Calculated properties

Task: estimate the r2SCAN-D4//ωB97X-D3(BJ) result for the gas-phase ion-pair formation e⁻ + SiPhF3 → SiPhF2⁺ + F⁻ + e⁻ (remark: not checked against measurements).
Answer: thermochemical threshold E_th(0 K) 10.69 eV

Q: What does TASK give for oxygen vacancy (V_O) close to the interface between amorphous Al₂O₃ and amorphous In₃GaZn₂O₈ (mixed Ga/In/Zn coordination (1/1/1), 1.1 Å inside a-In₃GaZn₂O₈ from interface 1) (remark: one site in one model; includes a wider rearrangement of the stack; not converged with the cell's size; a lower structure may be missing; the same calculation in HSE06 missed its lab check)?
A: The Hubbard U of the defect level, U_eff, with q = +1 as the middle charge state is -0.19 eV.